Simulation summary

[HSE06] 4H-SiC, B_Si-Be_Si, 4H polytype, charge 0, spin 1/2, on the hexagonal site of Si and the hexagonal site of Si, about C1 symmetry, nucleus: Si with 4 C at 1.86 to 1.93 Å, 1.86 Å from the atom with the most spin (remark: the cell is far too small for this state): net spin on the atom (in its Voronoi cell) = 0.002 electrons, net s spin on the atom (in its PAW sphere) = -0.001 electrons, net d spin on the atom (in its PAW sphere) = 0.004 electrons
[r2SCAN on HSE06 geometries] monoclinic HfO2, Al_Hf-Nb_Hf, charge +1, spin 1/2, about C1 symmetry, nucleus: Nb with 7 O at 1.94 to 2.27 Å, part of the defect, 4.04 Å from the atom with the most spin (remark: a lower, rearranged state exists): net spin on the atom (in its Voronoi cell) = -0.001 electrons
[PBEsol on HSE06 geometries] diamond cubic Si [No. 227], Au_Si-Fe_i, charge -1, spin 2, about Cs symmetry, nucleus: Si with 3 Si at 2.34 to 2.39 Å, 1 Au at 2.44 Å and 1 Fe at 2.63 Å, 2.63 Å from the atom with the most spin, mean of 2 alike (remark: the ground state is unsure; another electronic state than HSE06's; not a gapped ground state in this method): net spin on the atom (in its Voronoi cell) = 0.127 electrons
[DD-PBE0 on HSE06 geometries] zinc-blende Si0.5Ge0.5 [No. 216], Fe_Si center, an ordered alloy, charge -2, spin 2, about Td symmetry, nucleus: Ge with 4 Si at 2.39 to 2.40 Å, 6.06 Å from the atom with the most spin, mean of 12 alike: net spin on the atom (in its Voronoi cell) = 0.017 electrons